Crystal & Symmetry & System & Theory & Work function [eV] \\
\hline
tetragonal CuAg$_{4}$La$_{5}$ & No. 123 & (110) face, 7.8 Å thick layer & PBEsol & 3.0 \\